Calculated properties

formula	space group	system	theory	remark	result
IrO₂	P4₂/mnm	Feᵢ	optB86b-vdW on r²SCAN geometries	not checked against measurements	dissolution energy of Fe, referenced to bulk Fe 2.22 eV
(111)-oriented polar orthorhombic HfO₂ (space group Pca2_1) between short-circuited (0001)-oriented cobalt electrodes	-	6 cation planes thick, hcp Co strained to fit the film, abrupt single-domain model, polarization counted from cubic fluorite, planes counted from the interface that the polarization points away from	r²SCAN+rVV10	not checked against measurements; an electrode reconstructed	g(E_F) for cation layer 1 0.039 per eV per cation; g(E_F) for cation layer 2 0.0021 per eV per cation; g(E_F) for cation layer 3 0.00013 per eV per cation; g(E_F) for cation layer 4 0.00025 per eV per cation; g(E_F) for cation layer 5 0.0043 per eV per cation; g(E_F) for cation layer 6 0.086 per eV per cation
uncovered, distorted (100) face of TaN in its cubic phase	-	surface N atom (bonded to 3 Ta, and to W of the adsorbate; 0.7 Å above the adsorbate-free surface's top heavy atom) beside intact adsorbed W(NtBu)2(NMe2)2, coverage = 0.65/nm2	r²SCAN+rVV10	the thin slab distorts; the surface is metastable, as it has a lower form; at best metastable, as a reacted form is lower; a bond of the surface opens	distance from N to its nearest bonded Ta neighbour 1.90 Å; longest N-Ta bond distance 2.40 Å; N–W bond length to the adsorbate 1.94 Å
α-cristobalite SiO₂ (101) with a trimethylsiloxy grafting density of 2.4 nm⁻² and a surface OH density of 2.4 nm⁻²	-	Br atom (bonded to Ti; one of 4 alike) of intact adsorbed TiBr4, coverage = 0.61/nm2	PBEsol ΔSCF on r²SCAN+rVV10 geometries	not checked against measurements; one of several forms of this termination	E_B(Br 3d5/2) − E_B(Br 3d5/2, Br bonded to Ti in TiBr₄ gas) -1.95 eV
wurtzite GaN	P63mc	interstitial Ir, charge +2, spin 1/2, about Cs symmetry, nucleus: Ir with 3 N at 1.74 to 2.18 Å and 4 Ga at 2.33 to 2.73 Å, part of the defect and with the most spin	PBEsol on HSE06 geometries	transition-metal guests' couplings missed their lab check; this charge is never the stable one; the orbital term is left out, and may be large; the isotropic part lacks core polarization	anisotropic ¹⁹³Ir hyperfine constant b (A∥ = a + 2b) -17.2 MHz
monoclinic HfO2	P21/c	Nb on Hf's site next to Zr on Hf's site, charge 0, spin 1/2, about C1 symmetry, nucleus: Zr with 7 O at 2.04 to 2.27 Å, part of the defect, 3.92 Å from the atom with the most spin	DD-PBE0 on HSE06 geometries	not checked against measurements	⁹¹Zr quadrupole coupling constant C_Q -22.9 MHz
MgZnO2	Pmc21	Rh on Zn's site, an ordered alloy	r²SCAN with HSE06 band edges	a charge may not be stable	maximum stable charge state 3 e
amorphous In-Ga-Zn-O (In:Ga:Zn = 2:1:2)	-	Ga atom (bonded to 4 O; 3.25 Å from the defect) at an O vacancy (charge +2; the missing O was bonded to 1 In and 3 Zn; nearest metals Zn at 1.9 Å, Zn at 2.4 Å, Zn at 2.4 Å, In at 2.6 Å and Zn at 3.1 Å)	HSE06 on r²SCAN geometries	such values missed their lab check; a learned potential made the glass	⁷¹Ga quadrupole coupling constant (C_Q) 12.6 MHz
an adlayer of NO on Al/Cu-terminated θ-CuAl2(101)	-	1.41 nm² cell	RPBE//rev-vdW-DF2	not checked against measurements; at best metastable in rev-vdW-DF2	average binding energy per adsorbate at 0.7 per nm², with negative meaning bound -2.15 eV
gas-phase dissociative ionization e⁻ + Mg(tBu)2 → Mg(tBu)⁺ + tBu + 2 e⁻	-	-	ωB97M-V//ωB97X-D3(BJ)	not checked against measurements	thermochemical reaction threshold ΔE(0 K) 8.16 eV
heavily magnesium-doped SiGe (F-43m, 1.5×10²¹ dopant atoms/cm³ on 6.25% of the silicon sites)	-	ordered alloy supercell, periodic charge-neutral doping, pristine r2SCAN lattice constants, SOC not included	HSE06 on r²SCAN geometries	not checked against measurements; its carriers are neither clearly free nor bound	CBM-referenced L-valley energy of the dopant-free host 0.426 eV
Al₄Sb₃As	P-43m	Rh_Al, ordered alloy	r²SCAN+rVV10	the spin is unsure; a lower state may be missing	number of unpaired electrons (q = +1) 1; m_loc(Rh), q = +1, PAW-sphere projection 0.37 μ_B
4H-SiC slab with SiO₂-covered polar surfaces	-	C dangling bond (backed by three Si, a C adatom over a second-layer C) with N in place of the C (charge -1; spin moment 1 μB; 0.3 Å into the amorphous SiO2 from the interface at the Si face (0001) of 4H-SiC; nearest its centre are N at 0.0 Å, Si at 1.8 Å and Si at 1.8 Å) in a stack	PBEsol on HSE06 geometries	atoms' shifts narrowly missed their lab check; one small model of the interface; its carriers may lie in a trap of the stack's own; atoms move off their sites	initial-state O 1s core-level shift (CLS) in binding energy due to the defect for a single atom at 3.5 Å from its centre (higher in value of 2 inequivalent sites there) -0.41 eV; initial-state Si 2p BE with the defect minus that without it, for one atom 3.5 Å from the defect center -0.75 eV; initial-state O 1s BE with the defect minus that without it, for one atom 3.6 Å from the defect center -0.44 eV; initial-state O 1s BE with the defect minus that without it, for one atom 3.7 Å from the defect center -0.53 eV; average initial-state C 1s BE shift due to the defect for 2 atoms 3.7 Å from its center -0.36 eV; initial-state Si 2p BE with the defect minus that without it, for one atom 3.7 Å from the defect center -0.49 eV
amorphous Ga-Zn oxide (Ga:Zn = 2:1)	-	O vacancy (charge +1; the missing O was bonded to 2 Ga and 1 Zn; nearest metals Ga at 1.7 Å, Ga at 1.7 Å, Zn at 2.1 Å, Zn at 3.6 Å and Zn at 3.8 Å)	HSE06 on r²SCAN geometries	not checked against measurements; a learned potential made the glass; this form is never the stable one in HSE06	second-moment width √M_2 of the full In, Ga and H ESR hyperfine envelope 50.8 mT; square root of the second central moment of the full EPR spectrum due to In, Ga and H hyperfine interactions without the nucleus contributing most 13.6 mT; PR_spin (fraction of cell, ≈170 atoms) 0.048
GaInZnO₄	R3m	La_In, ordered host, 1×10²⁰ defects per cm³ in charge state 0	PBEsol (partly with r²SCAN force constants) + T-matrix and Boltzmann transport	the same calculation in r2SCAN missed its lab check; the real, disordered material conducts heat much less well	avg. phonon-defect relaxation rate 1/τ_def (f = 1.5 THz) 2.8 ns⁻¹; avg. phonon-defect relaxation rate 1/τ_def (f = 2 THz) 21 ns⁻¹
amorphous Y2O3	-	reaction Y-O + HBr → Y-Br + H-O of one molecule with one Y-O bond, at one 2.21 Å bond picked as typical, with the attacked Y bonded to 6 O, and the leaving O to 4 Y at angles of 100°, 104° and 123° to the bond	r²SCAN+rVV10	a learned potential made the glass; other bonds change too; the molecule falls apart with no barrier; the attacked bond doesn't fully break	ZPVE contribution to the reaction energy ΔE_r (w.r.t. the gas-phase reactant and guest-free glass) 0.17 eV
gas-phase formation of SiCl(OCH₃)₃ and HCl from SiCl₂(OCH₃)₂ and CH₃OH by protonolysis	-	-	transition-state theory with Eckart tunneling on CCSD(T)//ωB97X-D3(BJ)	the same calculation in ωB97M-V missed its lab check on rates; part of the path wasn't followed, so the barrier may be higher	log10 k at 100 °C (high-pressure limit, k in cm³ molecule⁻¹ s⁻¹) -24.0; log10 k at 200 °C (high-pressure limit, k in cm³ molecule⁻¹ s⁻¹) -22.1; log10 k at 300 °C (high-pressure limit, k in cm³ molecule⁻¹ s⁻¹) -20.8; log10 k at 400 °C (high-pressure limit, k in cm³ molecule⁻¹ s⁻¹) -19.8
polar orthorhombic (Pca21) HfO2 with La on 6.25% of the cation sites and V on 6.25% of the cation sites	-	stress-free, one quasi-random Hf28La2V2O64 cell, single domain, axis 1 the long one and 3 along the polarization as counted from fluorite	r²SCAN+rVV10	-	frozen-ion elastic constant C33 445 GPa
alpha-Al₂O₃	R-3c	(Ge_Al + Ca_Al) complex, charge +2, spin 1, about C1 symmetry, nucleus: O with 3 Al at 1.86 to 1.94 Å, 1 O at 2.13 Å and 1 Ca at 2.15 Å, 5.82 Å from the atom with the most spin	r²SCAN on HSE06 geometries	in a test radical the isotropic part was over 25% off the all-electron value	¹⁷O A_iso -41.3 MHz; A_dip(¹⁷O) (A∥ = A_iso + 2A_dip) -34.2 MHz
hydroxylated monoclinic ZrO2(001), with 7.5 bridging OH per nm²	-	etch step *Zr + *OH + HF(g) + H2O(g) → *Zr-F + H2O(g) + H2O(g) (HF turning OH into H2O, with H2O as the proton's relay), 1.07 nm² cell	RPBE//r²SCAN+rVV10	not checked against measurements; the barrier may be largely the molecule's release from another site	activation energy E_a with respect to the adsorbed reactant state 0.41 eV; TS energy relative to isolated reactants -0.10 eV; backward activation energy E_a,b (adsorbed products as reference) 0.25 eV
Si₃N₄ on (001) silicon	-	Si vacancy (charge 0; 9.3 Å into the Si from the interface; nearest its centre are Si at 2.0 Å, Si at 2.1 Å and Si at 2.1 Å) in a stack	PBEsol on HSE06 geometries	atoms' shifts narrowly missed their lab check; one small model of the interface	initial-state Si 2p BE with the defect minus that without it, for one atom 4.3 Å from the defect center -0.03 eV
non-crystalline Ga-Zn oxide of metal composition Ga:Zn = 5:1	-	O atom (bonded to 2 Ga and 1 Zn; 3.55 Å from the defect) at an O vacancy holding two H (charge 0; as two H on metals; the missing O was bonded to 3 Ga; nearest metals Ga at 1.7 Å, Ga at 1.9 Å, Ga at 2.1 Å, Zn at 2.9 Å and Ga at 3.0 Å)	r2SCAN	not checked against measurements; a learned potential made the glass; with the core hole its sign may differ	initial-state O 1s core-level shift (CLS) from the mean O binding energy in the defect-free film 0.11 eV; initial-state contribution to the O 1s binding energy shift, referenced to the same atom with no defect present -0.17 eV
antipolar orthorhombic (Pbca) ZrO2 with N on 3.12% of the anion sites and Cl on 3.12% of the anion sites	-	no applied stress or strain, modeled with a Zr₃₂O₆₀N₂Cl₂ cell	HSE06 on r²SCAN+rVV10 geometries	not checked against measurements	ΔE relative to the polar Pca2_1 phase -8.4 meV per formula unit
amorphous In-Ga-Zn-O (In:Ga:Zn = 3:1:1)	-	In atom (bonded to 6 O at 2.10 to 2.28 Å), no defects, quench #5	HSE06 on r²SCAN geometries	such values missed their lab check, which had only other elements; a learned potential made the glass	quadrupole coupling constant C_Q of ¹¹⁵In 166 MHz